Simulation summary

Si₄O₅N₂ on (001)-oriented Si, O vacancy (charge +1; spin moment 1 μB; 4.7 Å into the amorphous Si4O5N2 from the interface; nearest its centre are H at 0.8 Å, Si at 1.9 Å and N at 2.5 Å) in a stack by PBEsol on HSE06 geometries (remark: atoms' shifts narrowly missed their lab check; one small model of the interface; atoms move off their sites; a bond of the stack has broken) => defect-induced initial-state ΔEB(Si 2p) for one atom at a distance of 1.9 Å from the defect center -0.68 eV, defect-induced initial-state ΔEB(N 1s) for one atom at a distance of 2.5 Å from the defect center 0.22 eV, defect-induced initial-state ΔEB(O 1s) for one atom at a distance of 2.6 Å from the defect center 1.19 eV, defect-induced initial-state ΔEB(Si 2p) for one atom at a distance of 2.8 Å from the defect center 0.93 eV, defect-induced initial-state ΔEB(N 1s) for one atom at a distance of 2.9 Å from the defect center 1.00 eV, defect-induced initial-state ΔEB(O 1s) for one atom at a distance of 3.0 Å from the defect center 0.14 eV
nitrogen-containing SiO₂ on the ±(0001) surfaces of 4H-SiC, O vacancy (charge 0; 3.4 Å into the amorphous SiO2 from the interface at the C face (000-1) of 4H-SiC; nearest its centre are Si at 1.2 Å, Si at 1.4 Å and O at 2.2 Å) in a stack by PBEsol on HSE06 geometries (remark: atoms' shifts narrowly missed their lab check; one small model of the interface) => defect-induced initial-state ΔEB(Si 2p) for one atom at a distance of 1.2 Å from the defect center -0.05 eV, defect-induced initial-state ΔEB(Si 2p) for one atom at a distance of 1.4 Å from the defect center -0.10 eV, initial-state O 1s core-electron binding energy shift (ΔCEBE) induced by the defect on one atom lying 2.2 Å from its centre, the lower in value of 2 classes at that radius 0.02 eV, defect-induced O 1s BE shift without final-state effects (one atom 2.2 Å from the defect center, higher signed value of the 2 site types there) 0.25 eV, defect-induced initial-state ΔEB(O 1s) for one atom at a distance of 2.3 Å from the defect center 0.08 eV, initial-state O 1s core-electron binding energy shift (ΔCEBE) induced by the defect on one atom lying 2.5 Å from its centre, the lower in value of 2 classes at that radius -0.04 eV
Si₀.₅Ge₀.₅ grown pseudomorphically on Si(001), Si vacancy (charge -2; 3.4 Å into the Si from the interface; nearest its centre are Si at 1.2 Å, Si at 2.1 Å and Si at 2.1 Å) in a stack by PBEsol on HSE06 geometries (remark: atoms' shifts narrowly missed their lab check; one small model of the interface) => defect-induced initial-state ΔEB(Si 2p) for one atom at a distance of 1.2 Å from the defect center 0.44 eV, defect-induced initial-state Si 2p binding-energy shift averaged over 2 atoms 2.1 Å from the defect center (lower-valued of 2 site types at that distance) -0.57 eV, defect-induced Si 2p BE shift without final-state effects (one atom 2.1 Å from the defect center, higher signed value of the 2 site types there) -0.50 eV, defect-induced initial-state Si 2p binding-energy shift averaged over 2 atoms 3.5 Å from the defect center (lower-valued of 2 site types at that distance) -0.54 eV, defect-induced Si 2p BE shift without final-state effects (one atom 3.5 Å from the defect center, higher signed value of the 2 site types there) -0.49 eV, defect-induced Si 2p XPS binding energy shift in the initial-state approximation, averaged over 2 atoms located 3.6 Å from the center of the defect -0.27 eV
(001)Si/SiO₂ structure (model no. 3), Si vacancy with added 3 H (charge +1; 3.3 Å into the Si from the interface; nearest its centre are H at 1.1 Å, H at 1.2 Å and H at 1.2 Å) in a stack by PBEsol on HSE06 geometries (remark: atoms' shifts narrowly missed their lab check; one small model of the interface) => defect-induced initial-state ΔEB(Si 2p) for one atom at a distance of 4.2 Å from the defect center 0.10 eV, defect-induced initial-state ΔEB(O 1s) for one atom at a distance of 4.3 Å from the defect center 0.22 eV, defect-induced initial-state ΔEB(Si 2p) for one atom at a distance of 4.4 Å from the defect center 0.29 eV, defect-induced initial-state ΔEB(Si 2p) for one atom at a distance of 4.6 Å from the defect center 0.26 eV